Calculated properties

According to rSCAN, LiP2VSe6 in C2, monoclinic has a maximum site-projected spin moment of 1.852 μ_B.
At the PET-OMat-S (machine-learned potential) level, Zr2TiMoSi8 in P2, monoclinic (+2% uniaxial strain along [100]) shows an E(ε) − E(0) of 3.919 meV/atom and a stress along the uniaxial loading direction (positive for tension) of 4.108 GPa.